We ran RPBE on rescaled rev-vdW-DF2 geometries on substitutional Sb at a top-layer Si site of the Si-terminated Mo3Si(110) surface (remark: the same calculation in rev-vdW-DF2 missed its lab check on pure metals) and found that its formation energy of substitutional Sb at the Si site relative to SbH3(g) − 3/2 H2(g) and Si(s) is -1.44 eV and its impurity segregation energy, E(this site) − E(same site type 3.2 Å deep) is -2.33 eV.
We ran rev-vdW-DF2 on Ge substituting for one Si atom at a depth of 2.7 Å in Si-terminated IrSi(011) (axis convention b < a < c) (remark: this method missed its lab check on pure metals) and found that its energy to replace one silicon atom with germanium using the elemental solids as reservoirs is 0.84 eV and its impurity segregation energy, E(this site) − E(same site type 4.5 Å deep) is 0.04 eV.